First-principles data

wurtzite aluminum nitride (space group P63mc), Hf_Al–Be_Al center, charge -1, spin 1/2, about C1 symmetry, nucleus: N with 4 Al at 1.87 to 1.90 Å, 3.5 Å from the atom with the most spin | HSE06 | integrated p spin density inside the atomic PAW sphere: 0.014 electrons
m-hafnium oxide, Sn_Hf–S_O center, charge -1, spin 1/2, on the O site with 3 Hf at a mean 2.08 Å, about C1 symmetry, nucleus: O with 2 Hf at 2.01 to 2.09 Å and 1 Sn at 2.04 Å, 2.04 Å from the atom with the most spin | HSE06 (remark: this charge is never the stable one) | integrated p spin density inside the atomic PAW sphere: 0.029 electrons